- GaIn3Au2Ag10 (space group Pmmm): DFT-r2SCAN (remark: doubtful) DOS within ~0.4 eV of E_F 0.343 states/eV per atom
- Al8N2P4SbAs (space group Fmm2), +1.5% [001] uniaxial strain: DFT-r2SCAN cell volume per atom 18.6 Å3/atom
- Sr5N2SeS (space group Cm): DFT-r2SCAN direction-averaged hole mass m_h (harmonic mean) 2.037 m_e
- Hg2Cd3Se5 (space group Imm2): DFT-HSE06 cell volume per atom 29.2 Å3/atom
- Mo5Ta2 (space group C2/m): DFT-PBEsol lowest zone-centre optic mode frequency (negative when imaginary) 111.6 cm⁻¹
- MgCdZn4O6 (space group P3), +1.5% biaxial strain in the (0001) plane: DFT-HSE06 unit-cell edge length a 5.840 Å, c-axis lattice parameter 5.204 Å, theoretical density 5.339 g/cm3, mean nearest-neighbor separation 1.999 Å, d_min(O–first shell) 1.954 Å, maximum first-shell O–neighbour separation r_max 2.258 Å
- GaInCaTe4 (space group I-4): mTASK computed band gap 1.57 eV
- Ni4ZrS4 (space group I-42m): DFT-HSE06 DOS within ~0.2 eV of E_F 0.595 states/eV per atom
- Ir2B3 (space group P63/mmc): MS-B86bl DOS within ~0.2 eV of E_F 0.225 states/eV per atom
- Li2BaPH (space group Cmcm): r2SCAN+rVV10 effective mass of electrons 0.43 m_e
- VKCs2Br6 (space group Fm-3m), FM ordering: WC cell volume per atom 35.0 Å3/atom
- Hf4N5 (space group C2/m): DFT-HSE06 cell volume per atom 12.7 Å3/atom
- In4HgSb4Te (space group R3m): PET-OMat-S (machine-learned potential) lowest zone-centre optic mode frequency (negative when imaginary) 18.55 cm⁻¹
- Al4CdCaGe2 (space group R-3m): BEEF-vdW cell volume per atom 22.1 Å3/atom
- MnP-type PdGe: optB88-vdW DOS within ~0.2 eV of E_F 0.256 states/eV per atom
- Cs2PtF6 (space group P-3m1): DFT-PBEsol lowest zone-centre optic mode frequency (negative when imaginary) 54.57 cm⁻¹, relative permittivity ε_r (electronic contribution, averaged over directions) 2.588, directionally averaged long-wavelength refractive index 1.609, birefringence n_∥ − n_⊥ relative to the optic axis -0.041 [measured: refractive index = 1.542 (single crystal, least principal value)]
- Ga5NiLu (space group P4/mmm): DFT-PBEsol bulk elastic modulus 94 GPa
- Mg2STe (space group Fdd2): DFT-HSE06 cell volume per atom 27.6 Å3/atom
- NbVS4 (space group C2/m): rVV10 computed band gap 0.00 eV
- Ni6Pt2Fe6CoCr (space group Cm): DFT-PBEsol (remark: doubtful) magnetization M 1.09 μB per atom
- SrBiO3 (space group P21/c), -1.5% biaxial strain in the (010) plane: DFT-PBEsol median optical transition energy E_med 2.991 eV, E_strained − E_unstrained 4.515 meV/atom, mean in-plane stress σ_∥ (positive = tensile) -2.944 GPa
- Na3ScCl6 (space group R3): PET-OMat-S (machine-learned potential) bulk elastic modulus 22 GPa
- PbSnCdSe3 (space group Imm2): evGW0@r2SCAN computed band gap 0.38 eV
- C12F8N4S2 (space group C2/m): r2SCAN+D3(BJ) computed band gap 0.57 eV